Simulation summary

We ran rMS-RPBEl on Ti6N2O (P-31m, trigonal) and found that its density of states within about 0.2 eV of the Fermi level is 0.761 states/eV per atom.
We ran r²SCAN+rVV10 on CrCu2Pd (P4/mmm, tetragonal) and found that its density of states within about 0.2 eV of the Fermi level is 0.456 states/eV per atom, its mean Fermi velocity is 4.434 10⁵ m/s, its spin polarisation near the Fermi level is 63.02 % and its largest spin moment on one atom is 3.602 μB.
We ran HSE06+D3(BJ) on NbPt2S3Se3 (Cm, monoclinic) and found that its density of states within about 0.2 eV of the Fermi level is 0.208 states/eV per atom.
When Ca2RuN2 (I4/mmm, tetragonal) is calculated with MS-B86bl (remark: doubtful), the density of states within about 0.2 eV of the Fermi level is 0.373 states/eV per atom.